Calculated properties

PBEsol gives Mg6In8Ga (R-3) a D(E) averaged from about 0.4 eV below to about 0.4 eV above E_F of 0.401 states/eV per atom. MVS predicts that a neutral Mo-on-Pt antisite in Mo2RhPt (P4/mmm) (32-atom cell) has a D(E) averaged from about 0.4 eV below to about 0.4 eV above E_F of 0.730 states/eV per atom. SOGGA11 gives Ni9FeZr2 (P4/mmm, No. 123) a D(E) averaged from about 0.4 eV below to about 0.4 eV above E_F of 0.600 states/eV per atom, a spin polarization near the Fermi level of -23.32 % and a largest local magnetic moment (spin contribution) of 2.948 μB. r2SCAN gives Ag5Au7 (C2/m, No. 12) (remark: doubtful) a D(E) averaged from about 0.4 eV below to about 0.4 eV above E_F of 0.237 states/eV per atom. optB86b-vdW gives MoTiS4 (P-6m2, No. 187) (remark: doubtful: the average over energy may be far from the value at the Fermi level itself, and can even change the other way) a D(E) averaged from about 0.4 eV below to about 0.4 eV above E_F of 0.286 states/eV per atom. r2SCAN predicts that neutral antisite Sn on the Cu sublattice (SnCu) in SnZn8Cu4 (C2/m, No. 12) (26-atom supercell) has a D(E) averaged from about 0.4 eV below to about 0.4 eV above E_F of 0.296 states/eV per atom. r2SCAN predicts that vanadium on the Cr site in Ga2CoIr2CrTi2 (P-4m2, No. 115) (1/4 substitution) has a D(E) averaged from about 0.4 eV below to about 0.4 eV above E_F of 0.431 states/eV per atom and a largest local magnetic moment (spin contribution) of 2.966 μB. r2SCAN predicts that Zn substituting for Fe in MnFeIrAl (R3m) (1 in 8) has a D(E) averaged from about 0.4 eV below to about 0.4 eV above E_F of 0.607 states/eV per atom, a spin polarization near the Fermi level of -16.87 %, a net μ_spin per cell of 12.48 μB and a largest local magnetic moment (spin contribution) of 3.479 μB.